{"formula": "orthorhombic CrGe2(001)", "sg": "Pnma, #62", "case": "8.2 Å slab", "xc": "DFT-LDA", "density of states within about 0.2 eV of the Fermi level [states/eV per atom]": 0.623, "spin polarisation near the Fermi level [%]": 2.97, "largest spin moment on one atom [μB]": 3.287}
{"formula": "monoclinic CuInTeS", "sg": "Cc, #9", "xc": "hybrid DFT (HSE06)", "density [g/cm³]": 5.444, "mean distance to the nearest neighbour [Å]": 2.452, "lattice constant a [Å]": 8.348, "lattice constant b [Å]": 8.349, "lattice constant c [Å]": 7.259, "β of the conventional cell [°]": 125.4}
{"formula": "hexagonal SrMgGa4(11-20)", "sg": "P-6m2, #187", "case": "4.4 Å slab", "xc": "hybrid DFT (HSE06)", "work function [eV]": 3.71}
{"formula": "tetragonal LaScAl2(110)", "sg": "P4/mmm, #123", "case": "7.5 Å slab", "xc": "hybrid DFT (HSE06)", "remark": "doubtful: it includes the strain energy of another functional's geometry", "surface energy [J/m²]": 1.11}
{"formula": "tetragonal MoGaO4", "sg": "I41md, #109", "xc": "hybrid DFT (HSE06)", "largest spin moment on one atom [μB]": 0.623}
{"formula": "monoclinic Ba2CN2BrI", "sg": "Cm, #8", "xc": "TASK", "calculated widest gap near the Fermi level [eV]": 5.775, "calculated gap between filled and empty levels [eV]": 5.775}
{"formula": "Ti6Ni7", "sg": "R-3m", "xc": "DFT (r2SCAN)", "energy of formation [eV per atom]": -0.37}
{"formula": "monoclinic AgNCO", "sg": "P21/m, #11", "case": "isolated sheet, layer count 1", "xc": "vdW-DF-C09", "hole mass (harmonic mean over directions) [m_e]": 1.087}
{"formula": "tetragonal FeCoPtNi5", "sg": "P4/mmm, #123", "case": "neutral vacant iron site (Va_Fe), 32-site supercell, all Δμ = 0 relative to the elemental phases", "xc": "MACE-MPA-0 (machine-learned potential)", "defect formation energy [eV]": 1.86}
{"formula": "monoclinic ordered In0.25Ga0.75Te0.25Se0.75", "sg": "Cm, #8", "xc": "rVV10", "remark": "without LO-TO splitting", "top optical phonon [cm⁻¹]": 263}
{"formula": "monoclinic ordered Sn0.2Ge0.8", "sg": "C2/m, #12", "case": "antimony atom occupying a tin lattice site (Sb_Sn), on 1 of 6 sublattice sites", "xc": "PET-OMAD-S (machine-learned potential)", "substitution energy [eV]": 0.08}
{"formula": "HfRuNiSi2", "sg": "I-4m2", "case": "neutral Hf-on-Ru antisite, 25-atom cell, from the pure elements", "xc": "BLYP", "remark": "doubtful: it includes the strain energy of another functional's geometry", "defect formation energy [eV]": 2.42}
{"formula": "HgGa2S2Se2", "sg": "C2", "case": "As substituting for Se, 25% As", "xc": "hybrid DFT (HSE06)", "calculated widest gap near the Fermi level [eV]": 1.306, "calculated gap between filled and empty levels [eV]": 0.000}
{"formula": "tetragonal Ni2AgSi", "sg": "P4/mmm, #123", "xc": "DFT-LDA", "density of states within about 0.2 eV of the Fermi level [states/eV per atom]": 0.393, "mean Fermi velocity [10⁵ m/s]": 5.473}
{"formula": "tetragonal Mg2ScZn(100)", "sg": "I4/mmm, #139", "case": "6.8 Å slab", "xc": "DFT (PBEsol)", "surface energy [J/m²]": 1.17}
{"formula": "tetragonal SrRh2SiGe", "sg": "P4/nmm, #129", "xc": "DFT (PBEsol)", "bulk modulus [GPa]": 127}
{"formula": "monoclinic ordered MoS1.5Te0.5", "sg": "C2/m, #12", "case": "isolated sheet, 3 layers thick", "xc": "r2SCAN+D3(BJ)", "cleavage energy [J/m²]": 0.45}
{"formula": "rhombohedral CuO2Br", "sg": "R-3m, #166", "xc": "DFT (r2SCAN)", "density of states within about 0.2 eV of the Fermi level [states/eV per atom]": 0.491, "mean Fermi velocity [10⁵ m/s]": 3.686, "spin polarisation near the Fermi level [%]": -24.70, "largest spin moment on one atom [μB]": 0.667}
{"formula": "Ta3N5", "sg": "Cmcm", "case": "Re substituting for Ta (site 2 of 2), 1 in 18", "xc": "hybrid DFT (HSE06)", "calculated gap between filled and empty levels [eV]": 1.098, "net spin moment of the cell [μB]": 2, "largest spin moment on one atom [μB]": 0.972}
{"formula": "hexagonal Y5Si3", "sg": "P63/mcm, #193", "case": "titanium atom occupying an yttrium lattice site (Ti_Y) (15-fold site), on 1 of 20 sublattice sites", "xc": "vdW-DF2", "remark": "doubtful: it includes the strain energy of another functional's geometry", "substitution energy [eV]": 1.33}
{"formula": "Ca3CuIn3Si2", "sg": "P-62m", "case": "(10-10) surface, 12.5 Å film", "xc": "DFT (PBEsol)", "surface energy [J/m²]": 0.94}
{"formula": "monoclinic Ta2NiGe(100)", "sg": "P21/m, #11", "case": "9.6 Å slab", "xc": "DFT (r2SCAN)", "work function [eV]": 3.65}
{"formula": "tetragonal IrRhCoAl3(110)", "sg": "P4mm, #99", "case": "8.3 Å slab", "xc": "r2SCAN+rVV10", "surface energy [J/m²]": 2.46}
{"formula": "rhombohedral Li4OsH6", "sg": "R-3c, #167", "case": "neutral vacant osmium site (Va_Os), calculated in a cell of 44 atoms", "xc": "MGGAC", "net spin moment of the cell [μB]": 2, "largest spin moment on one atom [μB]": 0.728}